At the HSE06 on r2SCAN+rVV10 geometries level, a 180° wall with an (100) wall plane in the polar o-phase (Pca2_1) of HfO2 (0% a-axis and -3% b-axis strain transverse to the polar axis, tetragonal pattern maintained, polar layers half a cell out of registry) (remark: not checked against measurements; no true barrier, as the top lies below an end in this method) shows a barrier for the whole wall to move one step, with oxygen staying in its cation tetrahedron of -5.0 mJ/m².
At the DFT (PBEsol) level, the 180° (110) domain wall of tetragonal KNbO3 (at -2% biaxial strain perpendicular to the polar axis) (remark: not checked against measurements; the path didn't fully converge) shows a Peierls energy barrier for one-step translation of the whole domain wall of 113.5 mJ/m².
According to DFT (PBEsol), the 180° domain wall on the (11-20) plane in wurtzite BN ({11-20} inversion domain boundary, biaxially strained by +2% in the plane normal to [0001]) (remark: not checked against measurements; the path didn't fully converge) has a Peierls energy barrier for one-step translation of the whole domain wall of 913.3 mJ/m².
At the LDA on r2SCAN+rVV10 geometries level, a 180° wall with an (100) wall plane in the polar o-phase (Pca2_1) of ZrO2 (0% a-axis and -3% b-axis strain transverse to the polar axis, tetragonal pattern maintained, polar layers half a cell out of registry) (remark: not checked against measurements; no true barrier, as the top lies below an end in this method) shows a barrier for the whole wall to move one step, with oxygen staying in its cation tetrahedron of -0.1 mJ/m².
At the HSE06 on r2SCAN+rVV10 geometries level, the 180° (100) domain wall of tetragonal BaTiO3 (at -1% biaxial strain perpendicular to the polar axis) (remark: not checked against measurements; may not be converged with the cell's length) shows a Peierls energy barrier for one-step translation of the whole domain wall of 82.2 mJ/m².